Computed values

* missing C atom near the SiO$_{2}$/4H-SiC(1-100) interface, interface 2, 1.2 Å deep in SiC (4H polytype), site with Si coordination number 4: TASK (remark: one site in one model; a metastable level in HSE06; the carrier is trapped on other atoms nearby; involves a charge that breaks a bond of the interface's own; the same calculation in HSE06 missed its lab check) (-1/-2) charge transition level above the VBM of 4H-SiC 2.10 eV